Calculated properties

Task: estimate the r2SCAN result for Pd2PtAs (space group Cmcm).
Answer: wavelength of the dip in R(λ) 400 nm and reflectivity at the dip wavelength 44 %

Task: estimate the r2SCAN result for HfNiAuAl (space group P-3m1).
Answer: wavelength of the dip in R(λ) 520 nm and reflectivity at the dip wavelength 43 %

Q: What does r2SCAN give for Hf2ZnC (space group R-3m)?
A: The wavelength of the dip in R(λ) is 490 nm and the reflectivity at the dip wavelength is 37 %.

Task: estimate the r2SCAN result for AgAu2Zn5 (space group I4/mmm).
Answer: wavelength of the dip in R(λ) 490 nm and reflectivity at the dip wavelength 68 %

Q: What does r2SCAN give for Ba4SrInGa5 (space group P-6m2)?
A: The wavelength of the dip in R(λ) is 440 nm and the reflectivity at the dip wavelength is 46 %.

Q: What does r2SCAN give for Hf2ZrZn (space group P4mm)?
A: The wavelength of the dip in R(λ) is 450 nm and the reflectivity at the dip wavelength is 43 %.

Task: estimate the r2SCAN result for MgZr2As2 (space group P4/mbm).
Answer: wavelength of the dip in R(λ) 550 nm and reflectivity at the dip wavelength 44 %

Task: estimate the r2SCAN result for Y2InSi2 (space group Pbam).
Answer: wavelength of the dip in R(λ) 470 nm and reflectivity at the dip wavelength 51 %